Computed values

compound	symmetry	system	method	result
CsSrH3	Pm-3m	gap: HSE06, wavelength: 589, thickness: 500	an independent-particle absorption spectrum (r2SCAN+rVV10, shifted to HSE06's gap)	theoretical optical absorption edge minus bandgap 0.00 eV; difference in optical absorption threshold between polarizations 0.00 eV; α at λ = 589 nm 0.00 per μm; photovoltaic efficiency limit for an absorber thickness of 500 nm 0.2 %; refractive index at 589 nm 1.77; Δn at 589 nm 0.000
NaMgVO4	R-3	-	DFT (r2SCAN)	density 2.80 g cm⁻³; formation energy ΔE_cp relative to the most competing phases 9 meV atom⁻¹; energy of cohesion 5.35 eV atom⁻¹